Calculated properties

When orthorhombic FeOsO₄ (Cmmm) (axis: c) is calculated with PBE, intrinsic part, bands filled at 300 K, the AHC is 101 S/cm and the anomalous Nernst conductivity αAN is 0.55 A/(m K).